Calculated properties

Calculations on neutral zirconium on the vanadium site in zirconium titanium vanadium nitride ZrTiVN3 (space group P3m1, No. 156) (supercell of 24 atoms) with DFT-LDA yield a density of states within about 0.4 eV of the Fermi level of 0.466 states/eV per atom, a net spin moment of the cell of 0.002 μB and a largest spin moment on one atom of 0.001 μB.
Calculations on Sc substituting for Nb in Nb2WMo (space group P2/m) (6.25% Sc) with AM05 yield a density of states within about 0.4 eV of the Fermi level of 0.761 states/eV per atom.
With DFT (PBEsol), we obtain for substitutional germanium on the silicon site (5-fold site) in lanthanum iridium silicide LaIrSi3 (space group I4mm, No. 107) (1/15 substitution) a density of states within about 0.4 eV of the Fermi level of 0.316 states/eV per atom.
Calculations on Sn2GeSi (space group Pmm2) with DFT (PBEsol) yield a density of states within about 0.4 eV of the Fermi level of 0.107 states/eV per atom, a shear modulus (Hill average) of 32.16 GPa, a Young's modulus (Hill average) of 81.11 GPa, a Poisson's ratio (Hill average) of 0.261 and a Vickers hardness (empirical estimate) of 4.856 GPa.
Calculations on a neutral gallium vacancy in intermetallic Li2RhGa (space group F-43m, No. 216) (supercell of 32 atoms) with SCAN yield a density of states within about 0.4 eV of the Fermi level of 0.295 states/eV per atom.
Calculations on alpha-stannous oxide (space group P4/nmm, No. 129) (ε_biaxial = -0.75%, strain plane (001)) with r2SCAN meta-GGA yield a density of states within about 0.4 eV of the Fermi level of 0.035 states/eV per atom.
With DFT (PBE), we obtain for the neutral rhenium self-interstitial in MoRe3S4Te4 (space group R3m, No. 160) (supercell of 48 atoms) a density of states within about 0.4 eV of the Fermi level of 0.211 states/eV per atom.
Calculations on a neutral zirconium vacancy (site 1 of 2) in hafnium zirconium nitride Hf2Zr3N5 (space group C2/m, No. 12) (supercell of 30 atoms) with r2SCAN meta-GGA yield a density of states within about 0.4 eV of the Fermi level of 0.244 states/eV per atom.
With DFT (PBEsol), we obtain for substitutional tantalum on the niobium site in L21 NbRu2Al (1/8 substitution) a density of states within about 0.4 eV of the Fermi level of 0.120 states/eV per atom.
Calculations on Zr2TaC2N (space group I4/mmm, No. 139) with DFT (PBEsol) yield a density of states within about 0.4 eV of the Fermi level of 0.288 states/eV per atom.
With DFT (PBE), we obtain for BaCuZnAs2 (space group I-4m2) a density of states within about 0.4 eV of the Fermi level of 0.401 states/eV per atom, a shear modulus (Hill average) of 22.08 GPa, a Young's modulus (Hill average) of 58.08 GPa, an elastic constant C11 of 105.7 GPa, an elastic constant C12 of 21.07 GPa and an elastic constant C13 of 44.35 GPa.
With rev-vdW-DF2, we obtain for As substituting for Se (site 1 of 3) in Ti2ZrS3Se3 (space group P3m1) (8.33% As) a density of states within about 0.4 eV of the Fermi level of 0.317 states/eV per atom.
Calculations on substitutional boron on the silicon site (site 4 of 4) in MoSi4C5 (space group P3m1, No. 156) (1/16 substitution) with DFT (PBEsol) yield a density of states within about 0.4 eV of the Fermi level of 0.200 states/eV per atom.
Calculations on the calcium indium gold nitride Ca4InAuN2 (space group Amm2, No. 38) with r²SCAN+D4 yield a density of states within about 0.4 eV of the Fermi level of 0.277 states/eV per atom.
Calculations on substitutional indium on the silicon site (5-fold site) in calcium iridium silicide CaIrSi3 (space group I4mm, No. 107) (1/15 substitution) with DFT (PBE) yield a density of states within about 0.4 eV of the Fermi level of 0.347 states/eV per atom.
With DFT (PBEsol), we obtain for substitutional cadmium on the tin site (next to 14 Li) in intermetallic Li7Sn2 (space group Cmmm, No. 65) (1/8 substitution) a density of states within about 0.4 eV of the Fermi level of 0.245 states/eV per atom.
Calculations on TaNSe (space group P21/c, No. 14) with DFT (PBEsol) yield a density of states within about 0.4 eV of the Fermi level of 0.143 states/eV per atom.
Calculations on TaMoS3Se (space group P3m1, No. 156) with r²SCAN+D3(BJ) (remark: doubtful) yield a density of states within about 0.4 eV of the Fermi level of 0.332 states/eV per atom.
With DFT (PBEsol), we obtain for neutral titanium on the hafnium site (site 2 of 2) in hafnium titanium niobium nitride Hf2Ti2NbN5 (space group Cm, No. 8) (supercell of 30 atoms) a density of states within about 0.4 eV of the Fermi level of 0.385 states/eV per atom.
With r2SCAN meta-GGA, we obtain for intermetallic FePd4 (space group R-3m, No. 166) a density of states within about 0.4 eV of the Fermi level of 0.932 states/eV per atom, a spin polarisation near the Fermi level of -41.77 % and a largest spin moment on one atom of 3.316 μB.
Calculations on Pt2SSe2Te (space group Cm, No. 8) with DFT (PBEsol) yield a density of states within about 0.4 eV of the Fermi level of 0.280 states/eV per atom.
Calculations on substitutional antimony on the germanium site in A15 niobium-germanium (space group Pm-3n, No. 223) (25% Sb-doped) with DFT (PBEsol) (remark: doubtful) yield a density of states within about 0.4 eV of the Fermi level of 0.901 states/eV per atom.
Calculations on a neutral boron interstitial in zirconium disilicide (ZrSi2) (space group Cmcm, No. 63) (supercell of 30 atoms) with LAK yield a density of states within about 0.4 eV of the Fermi level of 0.342 states/eV per atom.
With DFT (PBE), we obtain for osmium trioxide (OsO3) (space group Pm-3m, No. 221) (remark: doubtful) a density of states within about 0.4 eV of the Fermi level of 0.371 states/eV per atom.